Computed values

| crystal | case | functional | remark | result |
|---|---|---|---|---|
| low-cristobalite SiO$_2$ (101) facet terminated by single silanols at 4.9/nm² | C atom (bonded to 3 H and 2 Al) of intact adsorbed Al2Me6, coverage 0.61 per nm² | PBEsol ΔSCF on r²SCAN+rVV10 geometries | its lab check passed, but had no case like this; partly dissociated, with a bond stretched by over 18% | core-level C 1s binding energy (from the vacuum level of the adsorbate-free surface, calibrated to one measured line) 289.41 eV |
| Hf(OtBu)4 adsorbed on amorphous Si3N4 with 4.3 NH2 and 4.3 NH per nm² | coverage 0.43 per nm², intact | rev-vdW-DF2//r²SCAN+rVV10 | not checked against measurements; one small patch, and a learned potential made the glass; the surface is metastable, as it has a lower form | adsorption energy (negative if bound) -0.91 eV |
| a 3-atom Bi cluster on W(110) | unreacted with the surface | r²SCAN+rVV10 | this method missed its lab check | energy of the heaped or upright form less the flat-lying form 3.47 eV |
| amorphous HfO2 with 6.7 OH per nm² | surface O atom (bonded to 2 Hf, and to C of the adsorbate; accepting an H bond from O; 1.8 Å below the adsorbate-free surface's top heavy atom) beside intact adsorbed hexafluoroacetylacetone (enol), coverage 0.84 per nm² | PBEsol ΔSCF on r²SCAN+rVV10 geometries | its lab check passed, but had no case like this; one small patch, and a learned potential made the glass; at best metastable, as a reacted form is lower; a bond of the surface opens | core-level O 1s binding energy (from the vacuum level of the adsorbate-free surface, calibrated to one measured line) 536.45 eV; core-level O 1s binding-energy shift (relative to the substrate's own line) 1.94 eV |
| Ru(EtCp)2 adsorbed on Si0.5Ge0.5(100)-(2×1), with one Cl on each dimer atom | coverage 0.82 per nm², intact | RPBE-D3//r²SCAN+rVV10 | not checked against measurements; the gap nearly closes, so it's sensitive to the cell and method; one random arrangement of the alloy | adsorption energy (negative if bound) -0.64 eV |
| a-InGaZnO$_4$ functionalized with OH at 6.9 groups/nm² | N atom (bonded to 3 H, and to Ga of the surface; donating an H bond to O) of intact adsorbed NH3, coverage 0.86 per nm² | r²SCAN on r²SCAN+rVV10 geometries | one small patch, and a learned potential made the glass; the surface is metastable, as it has a lower form | Bader charge of N (ground state) -1.27 e; Bader charge of N (with the core hole, counting its charge) -1.28 e; adsorbate's gain of Bader electrons with the core hole (which overstates the charge transfer) 0.22 |
| In-Ga-Zn oxide (amorphous, 1:2:1 metal atomic ratio) | In atom (with a share of the trapped electrons; neighbours O at 2.10, 2.17, 2.38 and 2.42 Å; nearest metal In at 2.81 Å; 3.99 Å from the defect) at interstitial H (charge -1; as a hydroxyl; nearest metals Zn at 2.3 Å, Zn at 2.4 Å, Ga at 2.5 Å, In at 2.7 Å and In at 3.0 Å) | HSE06 ΔSCF on r²SCAN geometries | not checked against measurements; a learned potential made the glass; metals trap two of the electrons, and in HSE06 such forms are almost never as stable as charge +1; without the cell's charged background, about 0.2 eV higher per unit of positive charge | core-level In 3d binding-energy shift (relative to its element's mean in the defect-free film) -0.50 eV |
| Hf$_{0.5}$Zr$_{0.5}$O$_2$ in the tetragonal P42/nmc structure with Al replacing 3.12% of the cations and F replacing 1.56% of the anions | stress-free, one quasi-random Zr16Hf15AlO63F cell | r²SCAN+rVV10 | - | effective coordination number of O 3.2; mean bond length of O 2.128 Å; effective coordination number of F 1.2; mean bond length of F 1.913 Å |